First-principles data

Crystal, Symmetry, System, Theory, γ_surf [J/m^2]
orthorhombic Cd2Zn3S3Se2, "Imm2, #44", "(100)-oriented surface, film 6.0 angstroms in thickness", PBEsol, 0.5